According to transition-state theory on RPBE//r2SCAN+rVV10, the etch step H2O2(g) → OH (on the site's neighbour Si) + OH (on the site's own Si), with the surface's Si-Si parted (the first reaction of H2O2 near the Si-O back bond of (*O)2(*SiH)SiH; O inserted in two of its back bonds) on H-terminated Si(100)-(2×1) (one H per dimer atom) (1.18 nm² surface cell) (remark: r2SCAN+rVV10 missed its lab check on barriers; another bond may react more easily) has a log10 of the reaction rate per free site in s⁻¹ from the gas phase at 1 Torr and 25 °C of -7.9, a log10 of the reaction rate per free site in s⁻¹ from the gas phase at 1 Torr and 250 °C of -3.6 and a log10 of the reaction rate per free site in s⁻¹ from the gas phase at 1 Torr and 600 °C of -1.0. At the transition-state theory on r2SCAN+rVV10 level, the reaction Ge2H6(g) + Cl* → GeH3* + GeH3Cl(g) (exchange with a surface group; the two bonds swap partners) at a surface Ge atom next to Ge on chlorine-covered silicon (001) 2×1 surface (2.36 nm² surface cell) (remark: not checked against measurements) shows a log10 of the reaction rate per free site in s⁻¹ from the gas at 1 Torr and 400 °C of -13.5, a log10 of the reaction rate per free site in s⁻¹ from the gas at 1 Torr and 600 °C of -10.0, a log10 of the reaction rate per free site in s⁻¹ from the gas at 1 Torr and 800 °C of -7.8, a log10 of the reaction rate per free site in s⁻¹ from the gas at 1 Torr and 1000 °C of -6.3 and a log10 of the surface reaction rate constant in s⁻¹, starting from the adsorbed state, at 400 °C of -4.6. At the transition-state theory on ωB97M-V//r2SCAN+rVV10 level, the reaction O-Ru(C5H5)* + N2H4 → O-Ru(NHNH2)* + CpH (co-reactant's ligand exchange; following O-H* + RuCp2 → O-Ru(C5H5)* + CpH; the grafted Ru is bonded to one O and one OH of the surface) on α-cristobalite SiO<sub>2</sub>(101) with 4.9 Q3 silanols (single Si-OH) per nm² (1.63 nm² surface cell) (remark: r2SCAN+rVV10 missed its lab check on barriers; a spin crossing wasn't calculated; the products lie above the transition state) shows a log10 of the reaction rate per free site in s⁻¹ from the gas at 1 Torr and 300 °C of -0.1, a log10 of the reaction rate per free site in s⁻¹ from the gas at 1 Torr and 400 °C of 0.2, a log10 of the surface reaction rate constant in s⁻¹, starting from the adsorbed state, at 100 °C of -7.4, a log10 of the surface reaction rate constant in s⁻¹, starting from the adsorbed state, at 200 °C of -3.0, a log10 of the surface reaction rate constant in s⁻¹, starting from the adsorbed state, at 300 °C of -0.1 and a log10 of the surface reaction rate constant in s⁻¹, starting from the adsorbed state, at 400 °C of 2.0. At the transition-state theory on HSE06-D3(BJ)//r2SCAN+rVV10 with a CCSD(T) cluster correction level, the reaction H2S(g) → SH* + H* (dissociative adsorption) at two bonded surface atoms (bare Ge and bare Ge) on otherwise H-terminated Ge(110) (1.36 nm² surface cell) (remark: r2SCAN+rVV10 missed its lab check on barriers) shows a log10 of the reaction rate per free site in s⁻¹ from the gas at 1 Torr and 300 °C of 2.8, a log10 of the reaction rate per free site in s⁻¹ from the gas at 1 Torr and 400 °C of 2.7, a log10 of the reaction rate per free site in s⁻¹ from the gas at 1 Torr and 500 °C of 2.6, a log10 of the surface reaction rate constant in s⁻¹, starting from the adsorbed state, at 300 °C of 7.9, a log10 of the surface reaction rate constant in s⁻¹, starting from the adsorbed state, at 400 °C of 8.6 and a log10 of the surface reaction rate constant in s⁻¹, starting from the adsorbed state, at 500 °C of 9.1.